Q: What does DFT (r2SCAN) give for a Si dangling bond with three Si back-bonds near the SiO2/Si0.75Ge0.25(001) interface, the Si0.75Ge0.25 strained to Si (0.8 Å into the Si0.75Ge0.25 from interface 2, total charge 0, reaction: Si-H + NH3 → Si-NH2 + H2) (remark: one path at one site in one model; not checked against measurements)?
A: The forward activation energy is 1.03 eV, the reverse reaction barrier is 0.95 eV and the energy of reaction (final minus initial state) is 0.08 eV.

Q: What does RPBE give for an intact Ga-O bond near the interface of amorphous SiO2 on (-201) β-Ga2O3 (0.0 Å into the β-Ga2O3 from interface 1, total charge 0, reaction: Ga-O + HCl → Ga-Cl + H-O) (remark: one path at one site in one model; the bonds that change differ from those named; not checked against measurements)?
A: The forward activation energy is 1.44 eV, the reverse reaction barrier is 1.64 eV and the energy of reaction (final minus initial state) is -0.20 eV.

Q: What does hybrid DFT (HSE06) give for a Si3≡Si• dangling bond near the SiO2/Si(001) interface, model 3 (0.8 Å into the Si from interface 2, total charge 0, reaction: Si• + HCl → Si-Cl + H) (remark: one path at one site in one model; the start was held apart, and is no minimum; the released atom ends up bonded, not free; may include a change elsewhere in the stack; not checked against measurements)?
A: The forward activation energy is 0.58 eV and the energy of reaction (final minus initial state) is -0.52 eV.

Task: estimate the RPBE result for a Ge dangling bond (backed by three Ge) near the interface of Al2O3 on Ge(001) (0.7 Å into the Ge from interface 1, the upper (001) face of Ge against Al2O3, total charge 0, reaction: Ge-H + H2O → Ge-OH + H2) (remark: one path at one site in one model; an end point may not be fully relaxed; more than one step, with one saddle converged; the path dips below its start; not checked against measurements).
Answer: forward activation energy 1.10 eV

Q: What does DFT (r2SCAN) give for a Si dangling bond (backed by two C and one O) near the interface of SiO2 on 3C-SiC(001) (0.8 Å into the 3C-SiC from interface 1, total charge 0, reaction: Si• + HF → Si-F + H) (remark: one path at one site in one model; the released atom ends up bonded, not free; not checked against measurements)?
A: The forward activation energy is 1.51 eV.

Q: What does hybrid DFT (HSE06) give for a V_O defect in the vicinity of the interface between Al2O3 and the As-terminated (001) surface of GaAs (5.9 Å into the amorphous Al2O3 from interface 1, the upper As-terminated (001) face of GaAs against Al2O3, total charge +1, reaction: H in the O vacancy → the vacancy + H on a nearby anion) (remark: one path at one site in one model; may include a change elsewhere in the stack; not checked against measurements)?
A: The forward activation energy is 2.63 eV.

Q: What does LC-ωPBE give for an undercoordinated As atom with a dangling bond and back bonds to two Ga and one In near the interface between Al2O3 and (110) In0.5Ga0.5As (1.0 Å into the In0.5Ga0.5As from interface 1, the upper (110) face of In0.5Ga0.5As against Al2O3, total charge 0, reaction: among the atoms of As• + HCl, a step that breaks As-Ga, Al-O, Al-O, Al-O, Al-Cl and O-H and forms As-Cl, Ga-O, Al-O, Al-H, O-Al, Al-O and Al-H) (remark: one path at one site in one model; a more direct path may be much lower; may include a change elsewhere in the stack; the reactants have a lower arrangement; not checked against measurements)?
A: The forward activation energy is 3.31 eV.

Task: estimate the DFT (r2SCAN) result for an O-vacancy defect near the Hf0.5Zr0.5O2(100) (orthorhombic)/SiO2 (amorphous) interface (5.0 Å into the amorphous SiO2 from interface 1, total charge 0, reaction: Si-Si + HF → Si-F + H-Si) (remark: one path at one site in one model; may include a change elsewhere in the stack; not checked against measurements).
Answer: forward activation energy 1.27 eV, reverse reaction barrier 3.07 eV and energy of reaction (final minus initial state) -1.81 eV

Q: What does DFT (r2SCAN) give for a Ge dangling bond (backed by two Si and one Ge) near the interface of SiO2 on relaxed Si0.5Ge0.5(001) (0.5 Å into the Si0.5Ge0.5 from interface 2, total charge +1, reaction: Ge-H + H on an anion → bare Ge + H2) (remark: one path at one site in one model; the same calculation in HSE06 missed its lab check)?
A: The forward activation energy is 0.51 eV, the reverse reaction barrier is 0.27 eV and the energy of reaction (final minus initial state) is 0.24 eV.

Q: What does HISS give for a threefold-coordinated Si atom with one dangling bond and three Si neighbours, near the interface between Al2O3 and Si(001) (0.9 Å into the Si from interface 1, the upper (001) face of Si against Al2O3, total charge 0, reaction: Si-H → bare Si + H on a nearby anion) (remark: one path at one site in one model; the same calculation in HSE06 missed its lab check)?
A: The forward activation energy is 0.85 eV.

Task: estimate the LC-ωPBE result for C dangling-bond defect with three C back-bonds near the SiO2/diamond(111) interface (0.7 Å into the diamond from interface 1, total charge 0, reaction: C• + HF → C-F + H) (remark: one path at one site in one model; not checked against measurements).
Answer: forward activation energy 3.44 eV, reverse reaction barrier 1.36 eV and energy of reaction (final minus initial state) 2.08 eV

Task: estimate the HISS result for an O vacancy near the interface of monoclinic HfO2(001) on amorphous SiO2 (0.5 Å into the monoclinic HfO2 from interface 2, total charge 0, reaction: the O vacancy + H2 → 2 H on its cations) (remark: one path at one site in one model; the start is hardly a minimum; not checked against measurements).
Answer: forward activation energy 0.04 eV and energy of reaction (final minus initial state) -2.55 eV

Q: What does DFT (r2SCAN) give for a Ge dangling bond with two Ge and one Si back-bond near the SiO2/Si0.25Ge0.75(001) interface, the Si0.25Ge0.75 relaxed (0.5 Å into the Si0.25Ge0.75 from interface 2, total charge 0, reaction: Ge• + HCl → Ge-Cl + H) (remark: one path at one site in one model; the released atom ends up bonded, not free; the climb out of an intermediate well exceeds this barrier; more than one step, with one saddle converged; the reactants have a lower arrangement; not checked against measurements)?
A: The forward activation energy is 0.15 eV.